{"compound": "Ir₃Pd₁₃Sb₁₆", "space_group": "P2/m", "method": "r2SCAN", "rigidity modulus [GPa]": 35, "Young's modulus (Y) [GPa]": 95}
{"compound": "Li₃Ga₅N₆", "space_group": "Cm", "method": "HSEsol", "computed energy band gap [eV]": 2.9}
{"compound": "BaCu₂Te₂", "space_group": "Pnma", "method": "HSE06", "computed smallest valence-to-conduction band separation at the same k-point [eV]": 1.28, "computed band gap with SOC [eV]": 1.10}
{"compound": "MgVO2", "space_group": "Fd-3m", "method": "r²SCAN+U", "rigidity modulus [GPa]": 118, "Young's modulus (Y) [GPa]": 289}
{"compound": "Ti₂Mo₂GeC₃(10-12) surface", "space_group": "P6₃/mmc", "method": "r2SCAN", "work function [eV]": 3.9}
{"compound": "PbMg₁₅Te₁₆", "space_group": "I-43m", "method": "r2SCAN", "E_f [eV atom⁻¹]": -1.0}
{"compound": "Zn₂InNbN₄", "space_group": "Pmn2₁", "method": "HSE06", "computed energy band gap [eV]": 3.1}
{"compound": "pseudobrookite-type Sc₂TiO₅", "method": "r²SCAN+rVV10", "compression modulus [GPa]": 179}
{"compound": "KZr₅Se₆", "space_group": "P-6m2", "method": "r2SCAN", "surface energy γ of the lowest-energy face in its most stable termination [J/m2]": 0.57, "electron work function for the energetically most favorable surface orientation and termination [eV]": 2.04}
{"compound": "YHf₂Zr₁₀C₈O₈", "space_group": "C2/m", "system": "interstitial helium", "method": "r2SCAN", "He–host binding energy for a single guest atom [eV]": -0.26, "change in cell volume induced by one extra helium atom [Å3]": 2.5, "change in total magnetization of the cell upon insertion of one He atom [μB]": 0.00}
{"compound": "Rb₅YBi₄Te₂Se₈", "space_group": "R-3m", "method": "HSE06", "computed energy band gap [eV]": 0.7}
{"compound": "TaW₂Pd(211) surface", "space_group": "P4₂/mmc", "method": "r2SCAN", "work function [eV]": 4.3}
{"compound": "Sc₂WAl₃(21-31) surface", "space_group": "R-3m", "method": "r2SCAN", "work function [eV]": 3.7}
{"compound": "OsAs2Se", "space_group": "P21/c", "method": "r2SCAN", "ρ [g/cm³]": 8.81, "signed distance to the hull of all other phases (positive above) [meV/atom]": -12, "cohesive energy per atom [eV atom⁻¹]": 4.37}
{"compound": "Ag₂BeSiS₄", "space_group": "I-4", "system": "phosphorus dopant on a sulfur site", "method": "the study of a defect (r²SCAN, along one configuration coordinate)", "room-temperature linewidth of the acceptor emission band [eV]": 0.28, "defect electron-phonon coupling strength (Huang-Rhys S)": 4.3}
{"compound": "copper nitrate", "space_group": "R-3", "method": "r²SCAN+U+rVV10", "E_f [eV atom⁻¹]": -0.4, "experimental value": "Cu(NO3)2 (phase not stated): formation enthalpy -303 kJ/mol (298 K)"}
{"compound": "YFe₄Pt₂(211) surface", "space_group": "P4₂/mnm", "method": "r2SCAN", "work function [eV]": 4.0}
{"compound": "Ge₃TeO₉", "space_group": "P2₁/c", "method": "r2SCAN", "E_f [eV atom⁻¹]": -1.5}
{"compound": "Na2Co5O10", "space_group": "P-1", "method": "r²SCAN+U+rVV10", "E_f [eV atom⁻¹]": -1.2}
{"compound": "TiTa2B6", "space_group": "R-3m", "method": "r2SCAN", "computed energy band gap [eV]": 0.0}
{"compound": "Ga₂Se₅", "space_group": "C2/m", "method": "rev-vdW-DF2", "E_f [eV atom⁻¹]": -0.4}
{"compound": "BaW₃N₆", "space_group": "P-62m", "method": "r2SCAN", "ρ [g/cm³]": 8.60, "signed distance to the hull of all other phases (positive above) [meV/atom]": 261, "cohesive energy per atom [eV atom⁻¹]": 5.90, "DOS at E_F [per eV per atom]": 0.60}
{"compound": "LiAuSc₆I₁₂(02-21) surface", "space_group": "R-3", "method": "r²SCAN+rVV10", "surface energy σ [J/m2]": 0.3}
{"compound": "K₃AuO₂", "space_group": "Ibam", "method": "HSE06", "computed energy band gap [eV]": 3.5}
{"compound": "PbMg₈Si₇F₄₈(110) surface", "space_group": "P1", "method": "r2SCAN", "surface energy σ [J/m2]": 0.4}
{"compound": "CaHf₂SnS₆", "space_group": "C2/m", "method": "r²SCAN+rVV10", "V/N [Å^3/atom]": 25}
{"compound": "Al5Si18C20PN4", "space_group": "Pm", "system": "(010) surface", "method": "r2SCAN", "surface energy σ [J/m2]": 3.1}
{"compound": "ordered Mg₀.₅Zn₀.₅Te₀.₇₅Se₀.₂₅", "space_group": "P-4m2", "method": "r2SCAN", "net magnetization [Bohr magnetons per atom]": 0.0}
{"compound": "NaCdAs₇O₁₈", "space_group": "R3m", "method": "r²SCAN+rVV10", "net magnetization [Bohr magnetons per atom]": 0.0}
{"compound": "TaNb₄S₄(10-11) surface", "space_group": "R3m", "method": "r2SCAN", "remark": "on the first side of (10−11), next to Nb", "dissociation barrier of adsorbed H₂ (r2SCAN) [eV]": 0.02, "transition-state energy E_TS for dissociative adsorption of H₂ (r²SCAN) [eV]": -0.45}
{"compound": "Ca2Hf3O8", "space_group": "P-1", "system": "(10-2) surface", "method": "r2SCAN", "surface energy σ [J/m2]": 1.0}
{"compound": "HgBe₃Te₄", "space_group": "Pmn2₁", "method": "r²SCAN+rVV10", "V/N [Å^3/atom]": 25}